Calculations on ordered Sr1.5Ca1.5Zn (Pmma, orthorhombic) (superlattice period 2 + 2) with r2SCAN meta-GGA yield a formation enthalpy of -0.1 eV atom⁻¹.
With r2SCAN+rVV10, we obtain for MnNi5 (Amm2) (remark: doubtful: it includes the strain energy of another functional's geometry) a formation enthalpy of -0.1 eV atom⁻¹.